Benchmark for FeNb4Se8 (P63/mmc)

Band gap. Calculations give 0.00 eV with r²SCAN, 0.00 eV with r²SCAN+rVV10 and 0.00 eV with HSE06. In the lab it is 0 eV (metallic, no gap).